{"formula": "fourth intermediate in the aqueous cleavage of the Ge-N bond of GeF3-NH2 (a cluster model of the oxidised surface of a nitride of Ge) by H2O2 (keeping its O-O bond)", "case": "3 further explicit waters, etchant at 1 mol/L, associative path; at this point: adduct", "xc": "B3LYP-D4/C-PCM", "internuclear distance of the scissile Ge–N bond to the leaving group [Å]": 2.014}
{"formula": "third intermediate in the aqueous cleavage of the Ge-N bond of GeF3-NH2 (a cluster model of the oxidised surface of a nitride of Ge) by F⁻", "case": "3 further explicit waters, etchant at 1 mol/L, associative path; at this point: adduct", "xc": "B3LYP-D4/C-PCM", "internuclear distance of the scissile Ge–N bond to the leaving group [Å]": 2.004, "internuclear separation R(Ge–O) of the new bond [Å]": 1.762, "angle between the newly formed bond and the leaving-group bond [degrees]": 98}